r2SCAN meta-GGA predicts that Nb2Zn2Al in Cmmm has a states at the Fermi level per eV per atom of its element (Nb 4d) of 0.93, a states at the Fermi level per eV per atom of its element (Zn 3d) of 0.019 and a states at the Fermi level per eV per atom of its element (Al 3p) of 0.12.
r2SCAN meta-GGA gives CoCuNi2 in R-3m, no. 166 a states at the Fermi level per eV per atom of its element (Co 3d) of 0.99, a states at the Fermi level per eV per atom of its element (Ni 3d) of 0.85 and a states at the Fermi level per eV per atom of its element (Cu 3d) of 0.13.
r2SCAN meta-GGA gives Au2Cu4Zn in I4/mmm, no. 139 a states at the Fermi level per eV per atom of its element (Cu 3d) of 0.10, a states at the Fermi level per eV per atom of its element (Au 5d) of 0.072 and a states at the Fermi level per eV per atom of its element (Zn 3d) of 0.005.
r2SCAN meta-GGA predicts that Ta6C5 in C2/m has a states at the Fermi level per eV per atom of its element (Ta 5d) of 0.43 and a states at the Fermi level per eV per atom of its element (C 2p) of 0.12.